Simulation summary

a-Si0.278C0.722:H (21 at.% H, 2.175 g/cm3) by r2SCAN+rVV10 (remark: a learned potential made the glass) => hydrostatic pressure 0.3 GPa
a-Al18.7Si9Zr5.2Hf4.5O57N5.6 by r²SCAN (remark: a learned potential made the glass) => DC dielectric constant 9.507